Calculated properties

Task: estimate the harmonic transition-state theory on r2SCAN+rVV10//rev-vdW-DF2 result for the elementary step HCOOH* → HCOO* + H* on Cl-covered Rh(211) with 5.6 preadsorbed Cl atoms per nm² (supercell area of 1.07 nm²) (remark: the same calculation in rev-vdW-DF2 missed its lab check on clean surfaces' barriers; the slab's lower magnetic state isn't used).
Answer: log10 of the forward rate constant in s⁻¹ (200 °C) 9.2, log10 of the forward rate constant in s⁻¹ (300 °C) 9.8, log10 of the forward rate constant in s⁻¹ (400 °C) 10.3 and log10 of the backward rate constant in s⁻¹ (300 °C, per site at unit coverages) 6.6

Q: What does harmonic transition-state theory on optB88-vdW//rev-vdW-DF2 give for the reaction Ru(acac)3* → Ru(CH3C(O)CHC(CH2)O)(acac)2* + H* on Ru(0001) precovered with 15.7 Si per nm² (1.59 nm² cell, acac: acetylacetonate) (remark: the same calculation in rev-vdW-DF2 missed its lab check on clean surfaces' barriers; the search may have missed a lower arrangement of the layer)?
A: The log10 of the forward rate constant in s⁻¹ (200 °C) is 5.8, the log10 of the forward rate constant in s⁻¹ (300 °C) is 6.9, the log10 of the forward rate constant in s⁻¹ (400 °C) is 7.8, the log10 of the backward rate constant in s⁻¹ (300 °C, per site at unit coverages) is -9.7 and the log10 of the reaction probability per collision from the gas (300 °C) is -1.7.

Task: estimate the harmonic transition-state theory on rev-vdW-DF2 result for HCOOH* → COOH* + H* on Mo(110) already carrying 1.7 × 10¹⁴ C6H6/cm² (supercell area of 1.75 nm²) (remark: this method missed its lab check on clean surfaces' barriers; the barrier may be too high, as the path starts above the reactants' lowest state).
Answer: log10 of the forward rate constant in s⁻¹ (200 °C) 11.0, log10 of the forward rate constant in s⁻¹ (300 °C) 11.5, log10 of the forward rate constant in s⁻¹ (400 °C) 11.8 and log10 of the backward rate constant in s⁻¹ (300 °C, per site at unit coverages) 5.5

Q: What does harmonic transition-state theory on optB88-vdW//rev-vdW-DF2 give for the reaction Ir(cod)(Cp)* + O* → Ir(cyclo[CCH2CH2CHCHCH2CH2CH])(Cp)* + OH* on Ir(100) (cod: 1,5-cyclooctadiene) (remark: the same calculation in rev-vdW-DF2 missed its lab check on barriers; a lower path, on which other bonds change too, may exist; a much lower path may exist)?
A: The log10 of the forward rate constant in s⁻¹ (200 °C, per site at unit coverages) is -4.4, the log10 of the forward rate constant in s⁻¹ (300 °C, per site at unit coverages) is -1.4 and the log10 of the forward rate constant in s⁻¹ (400 °C, per site at unit coverages) is 0.7.